Computed values

AuCuPd3(001) slab (C2/c), 4.5 Å slab by BLYP (remark: doubtful: it includes the strain energy of another functional's geometry) -> surface energy per unit area 0.86 J m-2